DFT results

compound, symmetry, case, method, remark, result
amorphous In-Ga-Zn oxide (In:Ga:Zn = 5:1:6), -, "Zn atom (neighbours O at 1.99, 2.06 and 2.07 Å; H at 1.64 Å; nearest metal In at 2.90 Å; 1.64 Å from the defect) at an O vacancy with one H 2.7 Å away (charge -1; as H on metal; the missing O was bonded to 1 In, 1 Ga and 1 Zn; the metals nearest to the vacant site are Ga at 1.6 Å, Zn at 1.7 Å, In at 2.3 Å, Zn at 3.2 Å and Zn at 3.7 Å)", HSE06 on r2SCAN geometries, "such values missed their lab check; a learned potential made the glass; it may ionize in a larger cell; metals trap two of the electrons, and in HSE06 such forms are almost never as stable as charge +1", electric quadrupole interaction constant C_Q(⁶⁷Zn) -17.1 MHz; electric field gradient asymmetry parameter 0.61
porous OSG (SiCOH) with CH3/Si = 2/3 (Si27C18O45H54 cell), -, "reaction Si-O + H2S → Si-SH + H-O of one molecule with one Si-O bond, single typical site, bond length 1.61 Å, target Si coordination: 4 O, leaving O coordination: 2 Si, bond angle at O: 149°, molecule alongside but not yet reacted", r2SCAN+rVV10, the glass is a bond-switching model, Bader charge on Si at the site of attack 3.26 e; AIM charge on the departing oxygen atom -1.65 e; Bader charge of the sulfur from the molecule 0.04 e; Bader charge on the transferred H atom -0.02 e
amorphous SiO2 surface with 4.1 OH groups per nm², -, "band of the antisymmetric C-H stretch of CH3 bonded to C (mixed with the antisymmetric C-H stretch of CH3 bonded to N; 3 modes per cell) at the reacting site before the step (O)2Hf(NEtMe)2* + H2O → (O)2Hf(NEtMe)(OH)* + HNEtMe (earlier: Hf(NEtMe)4 binds at O-H and loses NEtMe as HNEtMe, then the grafted group loses NEtMe as HNEtMe to another O-H), A_cell = 1.5 nm²", rev-vdW-DF2, "such values missed their lab check in r2SCAN+rVV10; one small patch, and a learned potential made the glass", intensity-weighted band centre (harmonic) 3019 cm^-1
sp²-bonded amorphous phase of BN, -, "reaction B-N + HBr → B-Br + H-N of one molecule with one B-N bond, one bond chosen for a low-lying TS, d(B–N) = 1.44 Å, ∠B–N–B = 106° and 112° from this bond, 3 N on the attacked B, 3 B on the leaving N", rev-vdW-DF2 on r2SCAN+rVV10 geometries, the same calculation in r2SCAN+rVV10 missed its lab check on reaction energies; the glass is a bond-switching model; the molecule falls apart with no barrier; the attacked bond doesn't fully break, "energy of reaction from the separated gas molecule and glass, negative when energetically favored -1.19 eV"
amorphous indium gallium zinc oxide with an atomic ratio of In:Ga:Zn = 2:1:1, -, "O atom (bonded to 3 Ga; 3.37 Å from the defect) at an O vacancy with one H 2.9 Å away (charge -1; as H on metal; the missing O was bonded to 2 In, 1 Ga and 1 Zn; the metals nearest to the vacant site are Ga at 1.6 Å, In at 1.9 Å, Zn at 2.3 Å, In at 2.3 Å and Zn at 3.0 Å)", LAK on r2SCAN geometries, "such values missed their lab check; a learned potential made the glass; it may ionize in a larger cell; metals trap two of the electrons, and in HSE06 such forms are almost never as stable as charge +1", NQCC C_Q for ¹⁷O 4.00 MHz
aqueous cleavage of the Ge-Ge bond of Ge(OGeH3)(GeH3)2-GeH3 (a cluster model of germanium under its native oxide) by OH⁻, -, "3 additional explicit water molecules, 1 M etchant, direct pathway without adduct formation", B3LYP-D4/C-PCM, this method missed its lab check; ωB97M-V's barriers for Ge and SiGe are far above those from measured etch rates, Gibbs free energy at 25 °C of the upper point relative to the lower point (points taken from the ωB97M-V barrier) 91.2 kJ mol⁻¹
4H-SiC, "P6_3mc, No. 186", "pair made of B substituting for Si and S substituting for C (B_Si–S_C), minimum-energy configuration at every charge state", DFT-HSE06, not checked against measurements, "lowest eigenvalue of the elastic dipole tensor in charge state 0 (positive for lattice expansion) 2.8 eV; intermediate eigenvalue of the elastic dipole tensor in charge state 0 (positive for lattice expansion) 4.1 eV; elastic dipole tensor, max. principal value (q = 0, > 0 for expansion) 6.3 eV"
glassy GeS2, -, "one triplet O2 molecule, static geometry at the minimum-energy site of one simulation cell, centre 2.77 Å from the closest atom of the guest-free glass, closest contact O···S = 3.29 Å", r2SCAN+rVV10, a learned potential made the glass; the search can miss sites where the gas takes an electron or reacts, total Bader charge of the molecule -0.05 e; molecular spin population as a fraction of that of the isolated molecule 0.98; internuclear distance of the molecule's bond 1.227 Å; max. glass-atom displacement 1.08 Å; deformation energy of the glass 0.02 eV
amorphous Ga-Zn oxide (Ga:Zn = 5:1), -, "Ga atom (bonded to 4 O; 3.95 Å from the defect) at an O vacancy (charge 0; the missing O was bonded to 1 Ga and 2 Zn; nearest metals Ga at 1.5 Å, Zn at 1.6 Å, Zn at 2.5 Å, Ga at 3.2 Å and Ga at 3.5 Å)", DFT-r2SCAN, "such values missed their lab check; a learned potential made the glass; the sign means little, as η is near 1", C_Q(⁷¹Ga) 12.8 MHz; electric field gradient asymmetry parameter 0.98
amorphous indium gallium zinc oxide with an atomic ratio of In:Ga:Zn = 1:4:1, -, "In atom (neighbours O at 2.11, 2.13, 2.16, 2.23, 2.24 and 2.27 Å; nearest metal Ga at 3.03 Å; 5.25 Å from the defect) at an O vacancy (charge +1; the missing O was bonded to 2 Ga and 1 Zn; nearest metals Ga at 1.7 Å, Ga at 2.5 Å, Zn at 2.6 Å, Ga at 2.9 Å and Ga at 3.5 Å)", DFT-r2SCAN, a learned potential made the glass; it may ionize in a larger cell; this form is never the stable one in HSE06, s contribution to the local spin moment in the PAW sphere 0.004 electrons; p spin population ρ_p inside the atom's PAW sphere 0.001 electrons; local d spin magnetization in the PAW sphere 0.000 electrons
germanium (100)-(2×1) surface with one SH group and one hydrogen atom per dimer and the groups lined up on one side of the row, -, "band of the bend of SH bonded to Ge (the higher in wavenumber of 2 such; one mode per cell) at the reacting site before the step S-H* + HfCl4 → S-HfCl3* + HCl, A_cell = 1.3 nm²", rev-vdW-DF2, not checked against measurements, infrared band strength per cell for out-of-plane polarisation 0.3 km/mol
gas-phase abstraction Mo((CH3)3CN)2Cl2 + H → Mo(CH3C(CH2)(CH3)N)((CH3)3CN)Cl2 + H2, -, -, PW6B95-D3(BJ)//ωB97X-D3(BJ), the same calculation in ωB97M-V missed its lab check on activation energies, ΔH‡(298 K) relative to separated reactants on the doublet surface 32.6 kJ mol⁻¹
Mo, Im-3m, "cleavage through a sheet of interstitial B in the (100) plane, 2.52 B per nm² or 1 per 4 primitive cells of the plane, neutral cell, cut between atomic planes 1.58 Å apart", PBEsol on rescaled r2SCAN geometries, not checked against measurements; may be of another magnetic state, "E_seg per B atom (bulk → relaxed cleavage surface, negative values weaken cohesion) -2.81 eV; relative change in relaxed work of separation with respect to the pure crystal -16.2 %; relaxed cleavage energy (sum over both faces) 5.93 J/m^2"
adsorbate-free Au(111) surface, -, "ordered monolayer of the alkyne C6H10 (R-C≡CH → RCC* + ½ H2, R = butyl), surface density 4.58 molecules per nm², 1 in each cell", optB88-vdW on rev-vdW-DF2 geometries, this kind of calculation missed its lab check; such changes were mostly too negative; noisy by about 0.05 eV; without the herringbone reconstruction, work function change upon coating -2.13 eV
H interstitial defect in the vicinity of the orthorhombic HfO2(100)/a-Al2O3 interface, -, "distance to interface 1 = 3.5 Å, in a-Al2O3, CN(O) = 1 at q = +1, CN(Al) = 2 at q = -1", HISS, one site in one model; a metastable level in HSE06; the same calculation in HSE06 missed its lab check, (0/-1) charge transition level above the VBM of orthorhombic HfO2 3.08 eV
hydrogen interstitial (H_i) in amorphous SnO2, -, "realization no. 3 of the 156-atom cell, electron chemical potential at the CBM, atomic reference ½H2", DD-PBE0, "a learned potential made the glass; the activation energy is too high, to judge by measurements on In-Ga-Zn oxides", "combined formation (lowest) and long-range migration energy, E_f + E_b, in the +1 charge state -0.28 eV"
diamond cubic Si, -, "pair made of Sb at a substitutional site and Te at a substitutional site (Sb_Si–Te_Si), charge 0, spin 1/2, about C3v symmetry, nucleus: Te with 3 Si at 2.56 to 2.57 Å and 1 Sb at 3.25 Å, part of the defect, 2.56 Å from the atom with the most spin", DFT-HSE06, the cell is far too small for this state; the isotropic part lacks core polarization; in a test radical the isotropic part was over 25% off the all-electron value, A_iso(¹²⁵Te) -1984 MHz; anisotropic ¹²⁵Te hyperfine constant b (A∥ = a + 2b) -47.5 MHz
"Si nitride Si-N bond cleavage by OH⁻ (Si(OH)3-NH2 cluster, aqueous phase)", -, "1 M etchant, 2 more waters treated explicitly, associative channel", ωB97M-V/C-PCM//B3LYP-D4, this method missed its lab check, "Gibbs free energy change for forming the third intermediate (adduct) from the isolated reactants at 25 °C -7.3 kJ mol⁻¹; relative Gibbs energy of TS4 (Si-N bond breaking, 25 °C, separated reactants set to zero) -8.6 kJ mol⁻¹; Gibbs free energy of the product complex relative to the separated reactants at 25 °C -64.9 kJ mol⁻¹"
otherwise H-covered AlN(0001), -, "reaction AlCH3(g) + NH2* → NH(AlH(CH3))* (insertion in a surface bond) at a surface Al atom, H on three top atoms in four, a neighbouring Al bears H, 1.00 nm² cell", rev-vdW-DF2//r2SCAN+rVV10, not checked against measurements; a lower path may exist; the path was followed in a higher electronic state; the surface rearranged as it relaxed, transition-state energy relative to the separated reactants -1.31 eV; reverse activation energy 1.89 eV
"Zn-doped Si (Fd-3m, 7.7×10²⁰ cm⁻³, 1.56 at.% substitutional Zn)", -, "neutral dopants on a regular lattice, r2SCAN cell of the dopant-free crystal, SOC off", TASK on r2SCAN geometries, not checked against measurements, hole–dopant scattering potential (rms matrix element × cell volume) for states 0.58 Å⁻¹ apart and 0.29 eV from the band edge 180 eV Å³
bare monoclinic HfO2(001), -, "C atom (bonded to F and 2 C, and to Hf of the surface) of intact adsorbed hexafluorobutadiene, coverage 0.95 per nm²", PBEsol ΔSCF on r2SCAN+rVV10 geometries, "not checked against measurements; the surface is metastable, as it has a lower form; at best metastable, as a reacted form is lower; a bond of the surface opens", C 1s binding energy shift with respect to C bonded to 2 C and F in the free C4F6 molecule -2.17 eV
"free-standing ZrO2 slab (parent phase: polar orthorhombic Pca21, orientation: (101), cation layers: 8)", -, "pristine surfaces, polar along [001], lateral lattice parameters relaxed, initial cell areas, faces identified by the initial polarization", r2SCAN on r2SCAN+rVV10 geometries, "not checked against measurements; the film left that phase as it relaxed, and what it became depends on the search", vacuum level (VL) offset of the +P face with respect to the −P face 0.00 eV
HfF4 in the amorphous phase, -, "ligand transfer F* + SiCl3(CH3) → Cl* + SiFCl2(CH3), which hands Cl to a top Hf atom (originally bonded to 6 F), A = 1.39 nm² per surface cell", HSE06-D3(BJ)//r2SCAN+rVV10, r2SCAN+rVV10 missed its lab check on barriers; one site of one small amorphous model, "intrinsic activation energy (relative to the adsorbed reactant) 0.61 eV; transition-state energy relative to the separated reactants -0.02 eV; reverse barrier from the adsorbed products 0.85 eV; highest overall barrier between any state and a later state, with the desorption step counted 0.61 eV"
atomic Cl adsorbed on Si-terminated Mo3Si(110) precovered with 8.9 C per nm², -, 1.35 nm² cell, RPBE//rev-vdW-DF2, the same calculation in rev-vdW-DF2 missed its lab check on clean surfaces; the surface itself rearranges; may include a further rebuilding of the surface, "E_ads (negative if bound) -3.39 eV; change in adsorbate binding energy from the clean surface (positive = weakened, negative = strengthened) -0.52 eV"